DFT results

compound, symmetry, system, method, remark, result, measured
NaLiNb2O6, "R3, No. 146", 4 GPa, DFT-PBEsol, -, low-frequency dielectric constant 40.4, -
Hf2MoN3, "P-3m1, No. 164", using the Hf2ZrN3 cell parameters, DFT-r2SCAN, -, mean density of states in a window of roughly ±0.2 eV centred on E_F 0.465 states/eV per atom, -
MgIn3, "Pm-3m, No. 221", -, DFT-PBEsol, -, K_0 48 GPa, -
In3GaS4, -, "nanosheet, biaxially strained in plane by +1%", HSE03, -, calculated minimum direct band gap 2.635 eV, -
SiGeO4, "P2_1/c, No. 14", (001)-plane biaxial strain: +2.25%, PET-OMat-S (machine-learned potential), -, strain energy 10.82 meV/atom; mean in-plane stress (negative in compression) 8.199 GPa, -
Mn3Co6Ga2Sn, P-3m1, -3.6% uniaxial strain along [0001], RPBE, "doubtful: the average over energy may be far from the value at the Fermi level itself, and can even change the other way", spin polarization around the Fermi energy 62.53 %, -
Ba2TiZrO6, "P4/mmm, No. 123", 6 GPa, DFT-PBEsol, -, volume change -3.245 %, -
zinc-blende germanium carbide, "F-43m, No. 216", -, GFN1-xTB (tight binding), -, average electron effective mass 0.36 m_0, -
HfWTi2O8, "P-4m2, No. 115", -, DFT-PBE, doubtful, mean density of states in a window of roughly ±0.4 eV centred on E_F 0.441 states/eV per atom; spin polarization around the Fermi energy 38.34 %, -
SnSSe, -, nanosheet, DFT-HSE06, -, calculated energy gap 1.64 eV, -
SrZrO3 (strontium zirconate), "Pm-3m, No. 221", using the SrTiO3 cell parameters, DFT-HSE06, -, calculated energy gap 5.29 eV, -
Mn6PtNiN2, "P4/mmm, No. 123", +2.4% biaxial (001) strain at constant perpendicular cell length, PET-OMat-S (machine-learned potential), -, strain energy 10.91 meV/atom; mean in-plane stress (negative in compression) 6.283 GPa, -
Zr5C2N3, "R-3m, No. 166", -, PET-OMAD-S (machine-learned potential), without LO-TO splitting, maximum zone-center phonon frequency (no LO-TO splitting) 603 cm^-1, -
BiGe2SbS5, -, nanosheet, HSEsol, -, calculated energy gap 1.02 eV, -
Fe3RhN, "Pm-3m, No. 221", (111)-plane biaxial strain: -1.6%, DFT-PBE, -, mean density of states in a window of roughly ±0.2 eV centred on E_F 1.185 states/eV per atom; spin polarization around the Fermi energy -6.35 %; maximum local spin moment 2.023 μ_B, -
SnSi2Ge3, C222, -1% biaxial strain in the (001) plane, DFT-PBEsol, -, first-shell Ge bond distance (max.) 2.586 Å; out-of-plane strain ε_⊥ for the (001) orientation 0.820 %, -
Zn6STe5, "Cm, No. 8", -, DFT-PBE, -, lattice constant a 15.86 Å; unit-cell parameter b 4.274 Å; c 10.18 Å; density 5.318 g/cc; average nearest-neighbour interatomic distance 2.564 Å; lattice angle β of the conventional cell 105.8 deg, -
La2Si2O7 (lanthanum disilicate), "Fd-3m, No. 227", "uniaxial [001] strain of -2.4%, laterally clamped", r²SCAN+rVV10, -, lowest zone-center optical phonon frequency (negative if imaginary) 40.93 cm^-1, -
SnGe6Pb, "P3m1, No. 156", -, SevenNet-0 (machine-learned potential), -, VRH shear modulus G 9.37 GPa; Young's modulus (Voigt–Reuss–Hill average) 26.07 GPa; elastic constant C11 51.84 GPa; elastic constant C12 32.10 GPa; elastic constant C13 33.91 GPa; elastic constant C33 55.86 GPa, -
ZnSe2, P-3m1, -, r²SCAN+D3(BJ), -, mean density of states in a window of roughly ±0.2 eV centred on E_F 0.643 states/eV per atom; ⟨v_F⟩ 6.773 10⁵ m/s, -
ScAlN2, "C2/m, No. 12", -, PW91, doubtful: it includes the strain energy of another functional's geometry, formation energy per atom -1.56 eV atom⁻¹, -
HfS2 (hafnium disulfide), -, "nanosheet, biaxially strained in plane by +2.25%", MS2, -, CBM depth below vacuum 5.01 eV, -
kesterite Cu2ZnGeTe4, -, (001)-plane biaxial strain: +1.6%, DFT-PBEsol, -, strain energy 2.969 meV/atom; mean in-plane stress (negative in compression) 1.090 GPa, -
WMoSe4, -, "nanosheet, +2.4% in-plane uniaxial strain perpendicular to the shortest lattice vector", DFT-PBE, -, valence band maximum below the vacuum level 5.16 eV, -
GePbCSn, "P3m1, No. 156", -, PET-OMat-S (machine-learned potential), -, formation energy per atom 0.73 eV atom⁻¹, -
Zr2NiAuIn, "Cmmm, No. 65", -, DFT-PBEsol, -, lattice constant a 10.26 Å; unit-cell parameter b 10.59 Å; c 3.375 Å; density 10.02 g/cc; average nearest-neighbour interatomic distance 2.666 Å; minimum first-shell coordination distance d_min of In 2.866 Å, -
HfZrGe2O8, "P2, No. 3", shear strain of +3.38% between the [010] and [001] directions, DFT-r2SCAN, -, average nearest-neighbour interatomic distance 1.913 Å; minimum first-shell coordination distance d_min of Hf 2.014 Å; first-shell Hf bond distance (max.) 2.203 Å, -
Sc3CoBC3, Cm, -0.75% uniaxial strain along [100], DFT-PBE, -, atomic volume 11.5 Å³ per atom, -
Pb2CGe, "P3m1, No. 156", -, SCAN, -, calculated energy gap 0.00 eV, -
NdS (neodymium monosulfide), "Fm-3m, No. 225", -, DFT-HSE06, -, calculated energy gap 0.00 eV, "band gap 0 eV (NaCl type, a metal, no gap)"
TaVNb2O10, Cm, at 10 GPa, vdW-DF-cx, -, average electron effective mass 0.70 m_0, -
Ge2BiSbTe5, "R3m, No. 160", (0001)-plane biaxial strain: +0.8%, rev-vdW-DF2, -, out-of-plane strain ε_⊥ for the (0001) orientation -0.752 %, -